Calculated properties

| Compound | Symmetry | Case | Theory | Remark | Result |
|---|---|---|---|---|---|
| the gas-phase dissociative ionization e⁻ + [Al(NMe2)3]2 → Al(NMe2)3⁺ + Al(NMe2)3 + 2 e⁻ | - | - | B2GP-PLYP-D3(BJ)//ωB97X-D3(BJ) | not checked against measurements | reaction threshold energy from thermochemistry at 0 K 9.58 eV |
| amorphous In-Ga mixed oxide with a molar In-to-Ga ratio of 2:1 | - | O atom (bonded to 2 In and 1 Ga at 1.89 to 2.16 Å), pristine, quenched model 2 | DFT-r2SCAN | such values missed their lab check; a learned potential made the glass | NQCC C_Q for ¹⁷O 4.95 MHz; asymmetry parameter of the nuclear quadrupole interaction 0.25 |
| aqueous cleavage of the In-O bond of In(OH)2(H2O)-OSi(OH)3 (a cluster model of a silicate of In) by water | - | +3 explicit H2O, pure H2O, hydrolysis | ωB97M-V/C-PCM//B3LYP-D4 | this method missed its lab check; includes the metal's uptake of water; the metal may hold too few waters; forms with a further bridge, which can be much lower, were left out | ΔG(separated reactants → reactant complex) at 25 °C -35.3 kJ mol⁻¹; free energy barrier to In–O bond breaking measured from the isolated reactants at 25 °C -5.0 kJ mol⁻¹; Gibbs free energy of the product complex relative to the separated reactants at 25 °C -18.7 kJ mol⁻¹ |
| GaP | P63mc | I2 stacking fault on (0001) | LDA on r2SCAN geometries | - | electron potential-energy step across the fault, towards the cation face 0.015 eV |
| fluorinated wurtzite ZnO(10-10), with 11.9 F per nm² | - | ligand transfer F* + AlCl3 → Cl* + AlFCl2, which hands Cl to a top Zn atom (originally bonded to 4 F and 1 O), 1.34 nm² cell | r2SCAN+rVV10 | not checked against measurements; other bonds change too; the surface is metastable, as it has a lower form | reaction energy at infinite separation of both reactants and products -0.77 eV; E(adsorbed products) − E(separated reactants) -3.54 eV; desorption energy of the product molecule 2.77 eV |
| a Ga dangling bond (backed by three N) with Ge in place of the Ga near the interface of Al2SiO5 on GaN(0001) | - | 0.8 Å into the GaN from interface 1, the Ga face, (0001), of GaN against Al2SiO5 | DFT-HSE06 | one site in one model | net spin magnetic moment in charge state +2 0.00 μ_B; nearest-neighbor distance of the Ge atom, to N, charge state +2 1.801 Å; Q(Ge) from IAO analysis, charge state +2 1.33 e |
| Ru(0001) surface with adsorbed Ru(cyclo[CH2CHCHCHCHCH])(C6H6) | - | - | rev-vdW-DF2 | - | Bader charge on the adsorbate (net) -0.85 e; ΔΦ (after minus before adsorption) at one adsorbate per 1.59 nm² -1.22 eV; maximum harmonic vibrational wavenumber of the adsorbate 3063 cm⁻¹ |
| the Σ11 (77-1)/(-5-57)[1-10] asymmetric tilt grain boundary in fcc Cu | - | - | PBEsol + Landauer transport | the same calculation in r2SCAN missed its lab check; a lower structure may exist; may depend on the cell's size | resistance-area product 0.185 fΩ m²; average reflection probability R for electrons incident from the (77-1) grain 19.4 %; average reflection probability R for electrons incident from the (-5-57) grain 15.4 %; area-normalized Landauer conductance 0.9439 ×10¹⁵ S/m² |
| gas-phase dissociative electron attachment e⁻ + Hacnac → CH3NHC(CH)CH3⁻ + CH3CO | - | parent molecule: 4-methylamino-3-penten-2-one | r2SCAN-D4//ωB97X-D3(BJ) | not checked against measurements | reaction threshold energy from thermochemistry at 0 K 3.91 eV |
| elementary step CH2CCHCHCHCHCHCH* + * → CHCHCHCHCHCHCCH* + H* on θ-CuAl2(001) with Al termination | - | - | r2SCAN+rVV10//rev-vdW-DF2 | the same calculation in rev-vdW-DF2 missed its lab check | Ea from the adsorbed reactant 1.82 eV |
| cubic In2O3 | - | Nb dopant on an In site, In position of site symmetry C2, defect charge +2, defect density 1E20/cm³, 300 K, BTE-RTA, electron-phonon scattering not included | r2SCAN + T-matrix and Boltzmann transport | this method missed its lab check on dopants that give free carriers; the defect's scattering is probably a little low | phonon frequency at 50% thermal conductivity accumulation 1.5 THz; phonon mean-free-path threshold below which 50% of heat conduction occurs 130 nm |
| gaseous TeMe2 | - | name: dimethyltellurium | ωB97M-V//ωB97X-D3(BJ) | the ion is at best metastable | Te(5p) character of the attached electron's orbital at the anion's equilibrium geometry 48 %; C(2p) character of the attached electron's orbital at the anion's equilibrium geometry 35 %; C(2s) character of the attached electron's orbital at the anion's equilibrium geometry 7 %; fraction of the excess-electron orbital not spanned by the occupied free-atom shells at the anion equilibrium geometry 8 %; rms radius of the anion orbital holding the extra electron after geometry relaxation 2.5 Å |